Simulation summary

Within rev-vdW-DF2, MoOBr$_2$ on the (110) surface of molybdenum precovered with 8.9 carbon atoms per nm² (1.12 nm² of surface per periodic cell) (remark: the surface itself rearranges; the layer rearranges into a higher form than its reference, and a lower one may exist; an adsorbed state may be short-lived; the layer has a lower arrangement that the search missed; may include a further rebuilding of the surface) is found to have a nearest-neighbor distance from adsorbate Mo to surface Mo of 2.49 angstrom, a shortest Br–Mo bond length between adsorbate and surface of 2.55 angstrom, a shortest O–Mo bond length between adsorbate and surface of 1.84 angstrom, a longest intra-adsorbate Mo-Br bond length of 2.93 angstrom and a molybdenum–oxygen bond length in the adsorbate of 2.09 angstrom.